Calculated properties

compound	symmetry	case	functional	result
diamond cubic Si	Fd-3m	C on Si's site next to interstitial O, charge 0, Cs symmetry, local vibrational mode: the 3rd highest of 5	PBEsol at r2SCAN's lattice	harmonic wavenumber (64-site cell, one k-point) 610 cm-1
α-quartz SiO₂	P3₂21	hydrogen–oxygen defect pair (Hᵢ–Oᵢ), charge 0, C1 symmetry, local vibrational mode: the highest of 2, mainly a stretch of O-H	DFT (r2SCAN)	harmonic wavenumber 3540 cm-1; harmonic wavenumber (D in place of the defect's H) 2580 cm-1; harmonic wavenumber (¹⁸O in place of ¹⁶O at the defect's O) 3528 cm-1